crystal; symmetry; case; method; remark; result
ZrVSe4; P2/m; two-dimensional (2D) nanosheet, number of layers: 2; r2SCAN+D3(BJ); -; "density of states within about 0.2 eV of the Fermi level 0.300 states/eV per atom; spin polarisation near the Fermi level 66.66 %; largest spin moment on one atom 1.430 μB"
GaAl4Se7; Pmn2_1; neutral Al_Se (site 1 of 4), vs. pure elements, 24 atoms/cell; r2SCAN meta-GGA; -; formation energy 1.9 eV
Y2PdGe2; P4/mbm; neutral Pd_Y, vs. pure elements, 30 atoms/cell; DFT (PBEsol); -; formation energy 1.9 eV
Ti4N5; I4/m; Ti-site vanadium, on 1 of 16 sublattice sites; HSE03; -; density of states within about 0.4 eV of the Fermi level 0.205 states/eV per atom
RbGaBiH; P3m1; Te substituting for Bi, 25% Te; r2SCAN meta-GGA; doubtful: the k-mesh, or the interpolation on it, may be too coarse; mean distance from the doped site to its 3 nearest neighbours 2.830 Å
Pd5SnSe2; I4/mmm; -; BEEF-vdW; -; density of states within about 0.2 eV of the Fermi level 0.535 states/eV per atom
WMoSSe3; P2_1/m; -; PET-OMat-S+D3(BJ) (machine-learned potential); -; formation energy -0.7 eV/atom
Mn2Co3Ge; P-3m1; Al_Ge, on 1 of 6 sublattice sites; r2SCAN meta-GGA; -; "density of states within about 0.4 eV of the Fermi level 0.556 states/eV per atom; spin polarisation near the Fermi level 53.34 %; net spin moment of the cell 53.12 μB; largest spin moment on one atom 3.197 μB"
CaLa2CBi; P4/mmm; -; vdW-DF-cx; -; density of states within about 0.4 eV of the Fermi level 0.543 states/eV per atom
WPd5Pt3; Imm2; -; r2SCAN meta-GGA; -; volume 15 Å³/atom
TiMoCoAl; F-43m; -; PBEsol+DMFT; -; "largest lasting moment of a d shell in the paramagnet 0.471 μB; largest instantaneous moment of a d shell 1.750 μB"
Hf4Zr3Ti; Pmn2_1; -; TPSS; -; density of states within about 0.4 eV of the Fermi level 1.095 states/eV per atom
Cs2AgBiCl6; I4/m; (1 0 0)-oriented surface, slab thickness = 3.8 Å; HSE06 hybrid DFT; -; electron affinity 5.2 eV
MgPt3O8; R-3m; neutral Cu_i, simulation box of 48 atoms; r2SCAN+D3(BJ)-ATM; -; "net spin moment of the cell 0.920 μB; largest spin moment on one atom 0.437 μB"
Zr3RuAl3Ge2; P31m; Si_Ge, on 1 of 6 sublattice sites; r2SCAN meta-GGA; -; density of states within about 0.4 eV of the Fermi level 0.502 states/eV per atom
Mg2NiAl3; P6_3/mmc; Ca_Mg, 25% Ca substitution; WC; -; density of states within about 0.4 eV of the Fermi level 0.365 states/eV per atom
Sc8CuC4; P-1; Hf_Sc (site 1 of 2), on 1 of 16 sublattice sites; GAM; -; substitution energy -0.2 eV
Ba3Mg2Al7; C2/m; -; MS-B86bl; -; density of states within about 0.4 eV of the Fermi level 0.431 states/eV per atom
PtCu2Al; C2/m; (0 1 0)-oriented surface, slab thickness = 5.5 Å; DFT (PBEsol); -; work function 4.6 eV
Si2S3O; C2; -; revTPSS; -; formation energy -1.1 eV/atom
MgTiPd14; P4/mmm; neutral O_i, simulation box of 32 atoms; SCAN+rVV10; -; density of states within about 0.4 eV of the Fermi level 1.017 states/eV per atom
Sc3AsSe2; C2/m; -; r2SCAN meta-GGA; -; density of states within about 0.4 eV of the Fermi level 0.479 states/eV per atom
SrCaPt8B2; P6/mmm; -; r2SCAN+SOC; -; formation energy -0.7 eV/atom
Ti3Co2Cu3; P-62m; (10-10)-oriented surface, slab thickness = 11.2 Å; HSE06 hybrid DFT; doubtful: it includes the strain energy of another functional's geometry; surface energy 2.8 J/m2